Calculated properties

compound & symmetry & method & net magnetic moment μ [μB per atom] \\
\hline
YSc$_2$Mg$_5$ intermetallic & I4/mmm, no. 139 & r2SCAN meta-GGA & 0.08 \\
BaSrIn & C2/m & r2SCAN meta-GGA & 0.00 \\
ordered W$_{0.5}$Mo$_{0.5}$Cr$_7$ & P4/mmm, no. 123 & r2SCAN meta-GGA & 0.01 \\
titanium vanadium telluride (TiV$_2$Te$_6$) & C2/m, no. 12 & r²SCAN+rVV10 & 0.35 \\
silver rhodium fluoride (Ag$_2$RhF$_6$) & P4$_2$/mnm, no. 136 & r2SCAN meta-GGA & 0.11 \\
La6Mg2N & Fm-3m & r2SCAN meta-GGA & 0.18 \\
K$_2$Fe(TeO$_4$)$_2$·2H$_2$O & P$\bar{1}$, no. 2 & r²SCAN+U & 0.00 \\
Li4CrTi3S8 & Cm & r2SCAN meta-GGA & 0.00 \\
SrMnPdAs2 & I-4m2 & r2SCAN meta-GGA & 0.00 \\
Sr2Ni2In & Cmmm & r2SCAN meta-GGA & 0.09 \\
K2Pu2O7 & P21/m & r²SCAN+U & 0.36 \\
FeRhCu intermetallic & P4/nmm, no. 129 & r2SCAN meta-GGA & 1.31 \\